First-principles data

When Mg<sub>14</sub>ZrNi [P-6m2] is calculated with r2SCAN, the density of electronic states g(E) within roughly 0.4 eV on either side of the Fermi level is 0.459 states/eV per atom.